compound	symmetry	case	functional	remark	result
gaseous ZrCl2	-	name: zirconium dichloride	PBE0-D3(BJ)//ωB97X-D3(BJ)	not checked against measurements	adiabatic ionization energy 7.22 eV; vertical electron affinity 1.21 eV; adiabatic electron affinity 1.27 eV; anion vertical detachment energy 1.34 eV
CHCHC(O)CHCC/Rh(211)	-	-	optB88-vdW//rev-vdW-DF2	the same calculation in rev-vdW-DF2 missed its lab check	formation energy (against CH4(g), H2O(g) and H2(g)) 6.60 eV
a-Si3N4 slab terminated by NH2 (4.3 nm⁻²) and NH (4.3 nm⁻²)	-	reaction [C5H9O2]* + Ru(EtCp)2 → EtCp* + [C5H9O2]Ru(EtCp) (Ru(EtCp)2 = bis(ethylcyclopentadienyl)ruthenium) at a full inhibitor layer of pivalic acid (bound by tBuCOOH + NH2* → C5H9O2* + NH3; 3.4 per nm²), less one molecule per cell,, 1.16 nm² supercell	ωB97M-V//r2SCAN+rVV10	not checked against measurements; from a constrained structure, not a true saddle; its edge-sharing tetrahedra may be unusually reactive; one patch of a glass that a learned potential made; the slab has a lower form	transition-state energy (relative to the separated reactants) 5.45 eV; activation barrier (from the adsorbed state) 6.47 eV
aqueous equilibrium [GeF3(OH)2]⁻ + HF ⇌ [GeF4(OH)(H2O)]⁻	-	-	DLPNO-CCSD(T)/CBS//B3LYP-D4 plus ωB97M-V/SMD solvation with no outer waters	not checked against measurements, and ωB97M-V/SMD's mean absolute error on binding constants is 8.1 log units	log10 of the equilibrium constant at 25 °C 1.2
Cu (111), bare	-	reaction toluidine → C7H8N* + H* (by N-H scission; toluidine = p-toluidine), at a gas pressure of 10 Pa, in a 0.88 nm² simulation cell	transition-state theory on optB88-vdW//r2SCAN+rVV10	r2SCAN+rVV10 missed its lab check on sticking probabilities	log10 of the rate constant of the reaction from the adsorbed state in s⁻¹ (250 °C) -1.0
free-standing (112)-oriented anatase TiO2 film (I41/amd, 6 cation layers thick)	-	surface loading of 4 H2O for every 29 Å² of each face	HSE06 on r2SCAN+rVV10 geometries	this method missed its lab check; some molecules are loosely bound and turn easily; sensitive to the arrangement of H; the k-mesh can miss a band edge	ionisation energy (from the bulk band edge, mean of both faces) 8.07 eV
AlCTa2	P63/mmc	neutral point defect V_Al, referenced to elemental Al	RPBE on rescaled r2SCAN geometries	not checked against measurements	formation energy 2.71 eV
the reaction Ir(CH2CHCH2)* → Ir(CH2CCH2)* + H* on Ir(111)	-	-	r2SCAN+rVV10//rev-vdW-DF2	the same calculation in rev-vdW-DF2 missed its lab check	activation barrier from the adsorbed reactant 0.95 eV